Calculated properties

We ran r2SCAN+rVV10 with HSE06 band edges on orthorhombic CsPbBr3(010) with a NaCl(100) overlayer and found that its valence-band offset (film minus the substrate) is -2.13 eV and its conduction-band offset (film minus the substrate) is 2.89 eV.

When SnNb2O6(100) with an YScO3(110) overlayer is calculated with r2SCAN+rVV10 with HSE06 band edges, the valence-band offset (film minus the substrate) is -1.48 eV and the conduction-band offset (film minus the substrate) is 2.34 eV.

When BiAlGe6O16 (Pmmn) is calculated with r²SCAN, the total magnetic moment per atom is 0.00 Bohr magnetons per atom.

When InGaAs2(110) with a Sb overlayer is calculated with r²SCAN, the interfacial energy σ is 0.590 J m-2.

When Ti5SnN2 (#65) is calculated with r²SCAN, the lowest energy among non-FM spin configurations, referenced to FM is -28 meV per magnetic atom.

When Si(100) with a RhSi overlayer is calculated with r²SCAN, the interfacial energy σ is 1.37 J m-2.

We ran r2SCAN+rVV10 with HSE06 band edges on Im-3m Na(100) on Fm-3m NaI(100) (remark: this method failed a lab check: a barrier's change between two metals on one substrate) and found that its Φ_Bn is 0.613 eV and its Φ_Bp is 3.86 eV.

We ran r2SCAN+rVV10 on SrS(100) grown on SnF3(100) and found that its work of interfacial separation is 0.810 J m-2, its shortest film–substrate distance is 2.42 Å and its interfacial dipole energy is -2.03 eV.

We ran r2SCAN+rVV10 with HSE06 band edges on AlO2H(100) with a NaCl(100) overlayer and found that its valence-band offset (film minus the substrate) is 0.265 eV and its conduction-band offset (film minus the substrate) is -0.900 eV.

We ran r2SCAN+rVV10 with HSE06 band edges on As2Te3(001) with a CaCrO4(100) overlayer and found that its valence-band offset (film minus the substrate) is -3.24 eV and its conduction-band offset (film minus the substrate) is -0.350 eV.

When monoclinic HfO2(11-1) covered by TaTe4(100) is calculated with r2SCAN+rVV10 with HSE06 band edges (remark: this method failed a lab check: a barrier's change between two metals on one substrate), the Φ_Bn is 3.17 eV and the Φ_Bp is 2.50 eV.

We ran r2SCAN+rVV10 with HSE06 band edges on P63/mcm Sc5Si3(0001) on P-3m1 La2O3(0001) (remark: this method failed a lab check: a barrier's change between two metals on one substrate) and found that its Φ_Bn is 1.71 eV and its Φ_Bp is 3.56 eV.

We ran r²SCAN on In4GaN5 (110) (#36) and found that its surface energy γ is 1.58 J m-2.

When YB12(100) grown on 4H SiC(11-20) is calculated with r2SCAN+rVV10 (remark: this method failed a lab check: work of separation), the work of interfacial separation is 3.88 J m-2.

We ran r2SCAN+rVV10 with HSE06 band edges on Fm-3m CdF2(110) on F-43m ZnSe(110) and found that its valence-band offset (film minus the substrate) is -3.28 eV and its conduction-band offset (film minus the substrate) is -0.396 eV.

When NaCl(110) grown on Ca2SnO4(101) is calculated with r2SCAN+rVV10, the work of interfacial separation is 0.591 J m-2, the shortest film–substrate distance is 2.22 Å and the interfacial dipole energy is 0.213 eV.